{"formula": "monoclinic HfTiGe₂O₈", "sg": "Pm", "case": "N at the O position (N_O) (site 7 of 8), 1 of 32 replaced", "xc": "r²SCAN+rVV10", "net spin moment of the cell [μB]": 1, "largest spin moment on one atom [μB]": 0.721}
{"formula": "Ba2Cd2As3", "sg": "C2/m", "case": "neutral As vacancy (7-fold site), 42-atom cell", "xc": "GGA-PBEsol", "remark": "doubtful: the moment doesn't fit the electron count, so bands are partly filled on this k-mesh", "net spin moment of the cell [μB]": 0.530, "largest spin moment on one atom [μB]": 0.016}
{"formula": "rhombohedral Ba₂PrSbO₆", "sg": "R-3", "case": "neutral Ba antisite on the Pr site (Ba_Pr), 40 atoms/cell", "xc": "GGA-PBEsol", "net spin moment of the cell [μB]": 5, "largest spin moment on one atom [μB]": 1.579}
{"formula": "monoclinic K₆Fe₂O₅", "sg": "Cm", "case": "neutral K vacancy (V_K) (4-fold site), 26 atoms/cell", "xc": "HLE16", "remark": "doubtful", "net spin moment of the cell [μB]": 9.001, "largest spin moment on one atom [μB]": 3.694}
{"formula": "orthorhombic Cs₄HBr₃", "sg": "Cmmm", "case": "Te at the Br position (Te_Br) (site 1 of 2), 16.7% Te doping", "xc": "MS2", "net spin moment of the cell [μB]": 1, "largest spin moment on one atom [μB]": 0.423}
{"formula": "K2CuBr3", "sg": "Pnma", "case": "Se substituting for Br (site 1 of 3), 1 in 24", "xc": "CAM-B3LYP", "net spin moment of the cell [μB]": 1, "largest spin moment on one atom [μB]": 0.440}
{"formula": "beta-V₂O₅", "case": "Sc at the vanadium position (Sc_V) (4-fold site), 1 of 8 replaced", "xc": "r²SCAN+D3(BJ)-ATM", "net spin moment of the cell [μB]": 2, "largest spin moment on one atom [μB]": 0.529}
{"formula": "rhombohedral KTlI₂", "sg": "R-3m", "case": "Pb at the Tl position (Pb_Tl), 1 of 7 replaced", "xc": "r²SCAN+rVV10", "net spin moment of the cell [μB]": 1, "largest spin moment on one atom [μB]": 0.478}
{"formula": "orthorhombic Mg₂GeO₄", "sg": "Imma", "case": "Nb at the Ge position (Nb_Ge), 1 of 4 replaced", "xc": "r²SCAN+D3(BJ)", "net spin moment of the cell [μB]": 1}
{"formula": "orthorhombic Sr₂In₄O₇N", "sg": "Pma2", "case": "intermediate pair", "xc": "r²SCAN", "net spin moment of the cell [μB]": 2, "largest spin moment on one atom [μB]": 0.736}
{"formula": "Mg3CdF8", "sg": "Cmmm", "case": "neutral Mg vacancy (site 2 of 2), 24-atom cell", "xc": "r²SCAN", "net spin moment of the cell [μB]": 2, "largest spin moment on one atom [μB]": 0.376}
{"formula": "trigonal ScAl₅N₆", "sg": "P3m1", "case": "neutral N vacancy (V_N) (site 2 of 6), 48 atoms/cell", "xc": "r²SCAN", "net spin moment of the cell [μB]": 1, "largest spin moment on one atom [μB]": 0.096}